First-principles data

HfCo$_2$Cu (P4/mmm) (lattice fixed to that of HfRh$_2$Cu) was studied in PBEsol+DMFT, where its largest lasting moment of a d shell in the paramagnet equals 0.453 μB, its largest instantaneous moment of a d shell equals 1.474 μB and its mass enhancement of the quasiparticles equals 1.823. MnOsSi$_4$ (P4/mmm) was studied in PBEsol+DMFT, where its largest lasting moment of a d shell in the paramagnet equals 0.293 μB, its largest instantaneous moment of a d shell equals 1.789 μB and its mass enhancement of the quasiparticles equals 1.260. Within PBEsol+DMFT, L12 CrPd$_3$ is found to have a largest lasting moment of a d shell in the paramagnet of 4.289 μB and a largest instantaneous moment of a d shell of 4.384 μB. Nb$_2$V$_4$N$_3$ (C2) was studied in PBEsol+DMFT, where its largest lasting moment of a d shell in the paramagnet equals 0.178 μB, its largest instantaneous moment of a d shell equals 1.820 μB and its mass enhancement of the quasiparticles equals 1.275. Within PBEsol+DMFT, h-ZrRuP is found to have a largest lasting moment of a d shell in the paramagnet of 0.099 μB, a largest instantaneous moment of a d shell of 1.478 μB and a mass enhancement of the quasiparticles of 1.084. Ta2TiNb3 (R-3m) (on the lattice of Ta2Nb3V) was studied in PBEsol+DMFT, where its largest lasting moment of a d shell in the paramagnet equals 0.139 μB, its largest instantaneous moment of a d shell equals 1.731 μB and its mass enhancement of the quasiparticles equals 1.074. Within PBEsol+DMFT, VSi (P2$_1$3) is found to have a largest lasting moment of a d shell in the paramagnet of 0.160 μB, a largest instantaneous moment of a d shell of 1.870 μB and a mass enhancement of the quasiparticles of 1.244. Within PBEsol+DMFT, ScRu$_2$GeP (I4mm) is found to have a largest lasting moment of a d shell in the paramagnet of 0.000 μB, a largest instantaneous moment of a d shell of 1.434 μB and a mass enhancement of the quasiparticles of 1.065.